DFT results

1. BaPt2As (barium platinum arsenide) [I-42d], uniaxial strain ε = -2% along [110]: OFR2 (remark: doubtful) density of electronic states g(E) within roughly 0.2 eV on either side of the Fermi level 0.293 states/eV per atom
2. Mg2AgZn2Hg intermetallic [C2/m]: BEEF-vdW density of electronic states g(E) within roughly 0.2 eV on either side of the Fermi level 0.295 states/eV per atom
3. TiNbMoIr intermetallic [F-43m]: AM05 density of electronic states g(E) within roughly 0.2 eV on either side of the Fermi level 0.394 states/eV per atom, average band velocity magnitude at EF 3.950 10⁵ m/s
4. Hf2SnSb3 (hafnium tin antimonide) [P-4m2], (100) in-plane biaxial strain of +1.5%: AM05 density of electronic states g(E) within roughly 0.2 eV on either side of the Fermi level 0.384 states/eV per atom
5. TaPt intermetallic [Pmma], uniaxial strain ε = -1% along [001]: DFT-LDA density of electronic states g(E) within roughly 0.2 eV on either side of the Fermi level 0.810 states/eV per atom, average band velocity magnitude at EF 3.973 10⁵ m/s
6. Mo2ZrCN2 [P3m1]: BLYP density of electronic states g(E) within roughly 0.2 eV on either side of the Fermi level 0.517 states/eV per atom
7. Sr2ZnIn3 intermetallic [Cm], in the Sr2MgIn3 lattice: BLYP density of electronic states g(E) within roughly 0.2 eV on either side of the Fermi level 0.395 states/eV per atom
8. Hf4ZnAlO2 (hafnium zinc aluminum oxide) [P-6m2]: r2SCAN meta-GGA density of electronic states g(E) within roughly 0.2 eV on either side of the Fermi level 0.683 states/eV per atom
9. Hf2TiSe6 (hafnium titanium selenide) [P-3m1], in the Hf2TiS6 lattice: HSE06+D3(BJ) density of electronic states g(E) within roughly 0.2 eV on either side of the Fermi level 0.092 states/eV per atom
10. CrFe4Cu [F-43m]: DFT (PBEsol) (remark: doubtful) density of electronic states g(E) within roughly 0.2 eV on either side of the Fermi level 1.004 states/eV per atom, spin polarization near EF -37.43 %, Hill-averaged shear modulus GH 101.6 GPa, E_Hill 255.5 GPa, stiffness matrix element C11 296.4 GPa, stiffness matrix element C12 114.6 GPa
11. Ta3VW4 intermetallic [P4/mmm]: WC density of electronic states g(E) within roughly 0.2 eV on either side of the Fermi level 0.746 states/eV per atom
12. Ta3Ti5 intermetallic [P4/mmm]: DFT (PBEsol) (remark: doubtful: it relaxed to a cell whose proportions differ from the given one's by over 8%) density of electronic states g(E) within roughly 0.2 eV on either side of the Fermi level 1.954 states/eV per atom
13. CoAgTe4 (cobalt silver telluride) [P2/m], pressurized to 1 GPa: r2SCAN meta-GGA density of electronic states g(E) within roughly 0.2 eV on either side of the Fermi level 0.414 states/eV per atom
14. Zr2AgCu [P4mm]: DFT (PBEsol) density of electronic states g(E) within roughly 0.2 eV on either side of the Fermi level 0.573 states/eV per atom, average band velocity magnitude at EF 4.880 10⁵ m/s, Hill-averaged shear modulus GH 52.01 GPa, E_Hill 137.0 GPa, stiffness matrix element C11 169.9 GPa, stiffness matrix element C12 93.67 GPa
15. Sr2Rh3Zn intermetallic [R-3m], in the La2Rh3Zn lattice: r2SCAN+SOC density of electronic states g(E) within roughly 0.2 eV on either side of the Fermi level 0.619 states/eV per atom
16. Y3In intermetallic [P4/mmm]: MS2 density of electronic states g(E) within roughly 0.2 eV on either side of the Fermi level 1.115 states/eV per atom, average band velocity magnitude at EF 2.300 10⁵ m/s
17. WTi2Si6 (tungsten titanium silicide) [C222]: mBEEF density of electronic states g(E) within roughly 0.2 eV on either side of the Fermi level 0.258 states/eV per atom
18. BaPtAl3 [I4mm], on the lattice of BaPtSi3: r2SCAN meta-GGA density of electronic states g(E) within roughly 0.2 eV on either side of the Fermi level 0.550 states/eV per atom
19. AuPd intermetallic [P-6m2]: DFT-LDA density of electronic states g(E) within roughly 0.2 eV on either side of the Fermi level 0.607 states/eV per atom, average band velocity magnitude at EF 5.319 10⁵ m/s
20. Y2PdN2 (yttrium palladium nitride) [I4/mmm]: OFR2 density of electronic states g(E) within roughly 0.2 eV on either side of the Fermi level 0.051 states/eV per atom
21. HfMo [Cmme], on the lattice of TiMo: optPBE-vdW density of electronic states g(E) within roughly 0.2 eV on either side of the Fermi level 1.045 states/eV per atom, average band velocity magnitude at EF 4.237 10⁵ m/s
22. L12 HfPt3 [Pm-3m]: r2SCAN+SOC density of electronic states g(E) within roughly 0.2 eV on either side of the Fermi level 0.058 states/eV per atom
23. SrAu2CuGe (strontium gold copper germanide) [Imm2], in the SrAu2AgGe lattice: rVV10 density of electronic states g(E) within roughly 0.2 eV on either side of the Fermi level 0.451 states/eV per atom
24. Pt6Zn2N [P4/mmm], on the lattice of Ni6Zn2N: SG4 density of electronic states g(E) within roughly 0.2 eV on either side of the Fermi level 0.330 states/eV per atom